DFT results

PdSb2 (Pnnm) (+1.2% uniaxial strain along [010]) was studied in PBEsol+DMFT, where its maximum dynamically screened moment of a d shell in the paramagnetic state equals 0.018 Bohr magnetons, its instantaneous d-shell moment (maximum over sites) equals 0.773 Bohr magnetons and its effective mass enhancement equals 1.009.

A15 V3As (Pm-3n) was studied in PBEsol+DMFT, where its maximum dynamically screened moment of a d shell in the paramagnetic state equals 0.138 Bohr magnetons, its instantaneous d-shell moment (maximum over sites) equals 1.856 Bohr magnetons and its effective mass enhancement equals 1.257.

Within PBEsol+DMFT, Y2NiAg (Amm2) is found to have a maximum dynamically screened moment of a d shell in the paramagnetic state of 0.054 Bohr magnetons, an instantaneous d-shell moment (maximum over sites) of 0.997 Bohr magnetons and an effective mass enhancement of 1.068.

Within PBEsol+DMFT, PtPdTe3S (P3m1) is found to have a maximum dynamically screened moment of a d shell in the paramagnetic state of 0.056 Bohr magnetons, an instantaneous d-shell moment (maximum over sites) of 0.891 Bohr magnetons and an effective mass enhancement of 1.025.

VRu2Si (Fm-3m) was studied in PBEsol+DMFT (remark: not the ground state), where its maximum dynamically screened moment of a d shell in the paramagnetic state equals 0.739 Bohr magnetons, its instantaneous d-shell moment (maximum over sites) equals 1.923 Bohr magnetons and its effective mass enhancement equals 1.715.

Within PBEsol+DMFT, Hf4PdPt3Ge4 (P-43m) is found to have a maximum dynamically screened moment of a d shell in the paramagnetic state of 0.000 Bohr magnetons and an instantaneous d-shell moment (maximum over sites) of 0.844 Bohr magnetons.

Within PBEsol+DMFT, V2CuRuNi2Ga2 (C222) is found to have a maximum dynamically screened moment of a d shell in the paramagnetic state of 0.466 Bohr magnetons, an instantaneous d-shell moment (maximum over sites) of 1.923 Bohr magnetons and an effective mass enhancement of 1.435.

DyCoSi3 (I4mm) was studied in PBEsol+DMFT, where its maximum dynamically screened moment of a d shell in the paramagnetic state equals 0.021 Bohr magnetons, its instantaneous d-shell moment (maximum over sites) equals 1.305 Bohr magnetons and its effective mass enhancement equals 1.068.

TaRhP (P-62m) was studied in PBEsol+DMFT, where its maximum dynamically screened moment of a d shell in the paramagnetic state equals 0.035 Bohr magnetons, its instantaneous d-shell moment (maximum over sites) equals 1.198 Bohr magnetons and its effective mass enhancement equals 1.023.

Na3MnH6 (R-3) was studied in PBEsol+DMFT, where its maximum dynamically screened moment of a d shell in the paramagnetic state equals 2.225 Bohr magnetons and its instantaneous d-shell moment (maximum over sites) equals 2.505 Bohr magnetons.

Within PBEsol+DMFT, LaRh2B2N (I4/mmm) is found to have a maximum dynamically screened moment of a d shell in the paramagnetic state of 0.017 Bohr magnetons, an instantaneous d-shell moment (maximum over sites) of 1.226 Bohr magnetons and an effective mass enhancement of 1.031.

Within PBEsol+DMFT, Co4AlInGaGe (Pmm2) is found to have a maximum dynamically screened moment of a d shell in the paramagnetic state of 0.356 Bohr magnetons, an instantaneous d-shell moment (maximum over sites) of 1.384 Bohr magnetons and an effective mass enhancement of 1.650.

Within PBEsol+DMFT, NbCo2Al3 (P4/mmm) is found to have a maximum dynamically screened moment of a d shell in the paramagnetic state of 0.207 Bohr magnetons, an instantaneous d-shell moment (maximum over sites) of 1.717 Bohr magnetons and an effective mass enhancement of 1.384.

Within PBEsol+DMFT, Nb3CN2 (Amm2) is found to have a maximum dynamically screened moment of a d shell in the paramagnetic state of 0.063 Bohr magnetons, an instantaneous d-shell moment (maximum over sites) of 1.630 Bohr magnetons and an effective mass enhancement of 1.064.

Within PBEsol+DMFT, Co2NiPt3Cu6 (C2/m) is found to have a maximum dynamically screened moment of a d shell in the paramagnetic state of 1.513 Bohr magnetons, an instantaneous d-shell moment (maximum over sites) of 1.836 Bohr magnetons and an effective mass enhancement of 4.521.

Within PBEsol+DMFT, Si3Ni2 (I4/mmm) is found to have a maximum dynamically screened moment of a d shell in the paramagnetic state of 0.037 Bohr magnetons, an instantaneous d-shell moment (maximum over sites) of 0.954 Bohr magnetons and an effective mass enhancement of 1.112.

Ti2CuAl3 (R-3m) was studied in PBEsol+DMFT, where its maximum dynamically screened moment of a d shell in the paramagnetic state equals 0.381 Bohr magnetons, its instantaneous d-shell moment (maximum over sites) equals 1.685 Bohr magnetons and its effective mass enhancement equals 1.294.

Nb2NiSi2 (Immm) was studied in PBEsol+DMFT, where its maximum dynamically screened moment of a d shell in the paramagnetic state equals 0.060 Bohr magnetons, its instantaneous d-shell moment (maximum over sites) equals 1.723 Bohr magnetons and its effective mass enhancement equals 1.114.

Within PBEsol+DMFT, Nb2CuCS2 (P3m1) ((11-20)-plane biaxial strain: -1.5%, cell clamped out of plane) is found to have a maximum dynamically screened moment of a d shell in the paramagnetic state of 0.060 Bohr magnetons, an instantaneous d-shell moment (maximum over sites) of 1.673 Bohr magnetons and an effective mass enhancement of 1.064.

Within PBEsol+DMFT, Ba2SrRuO6 (I4/m) (-1.5% biaxial strain in the (001) plane) (remark: not the ground state) is found to have a maximum dynamically screened moment of a d shell in the paramagnetic state of 1.464 Bohr magnetons, an instantaneous d-shell moment (maximum over sites) of 2.106 Bohr magnetons and an effective mass enhancement of 2.363.

Within PBEsol+DMFT, MnFe2Si (Fm-3m) (applied [110]–[001] shear of +2.4%) is found to have a maximum dynamically screened moment of a d shell in the paramagnetic state of 2.697 Bohr magnetons and an instantaneous d-shell moment (maximum over sites) of 3.035 Bohr magnetons.

CrPdFe4 (F-43m) was studied in PBEsol+DMFT, where its maximum dynamically screened moment of a d shell in the paramagnetic state equals 4.074 Bohr magnetons and its instantaneous d-shell moment (maximum over sites) equals 4.213 Bohr magnetons.

B19 VPt (Pmma) was studied in PBEsol+DMFT, where its maximum dynamically screened moment of a d shell in the paramagnetic state equals 0.485 Bohr magnetons, its instantaneous d-shell moment (maximum over sites) equals 1.971 Bohr magnetons and its effective mass enhancement equals 1.487.

Within PBEsol+DMFT, PtMn (R-3m) (remark: not the ground state; doubtful: the result may owe much to the strain of another method's geometry) is found to have a maximum dynamically screened moment of a d shell in the paramagnetic state of 2.316 Bohr magnetons and an instantaneous d-shell moment (maximum over sites) of 2.910 Bohr magnetons.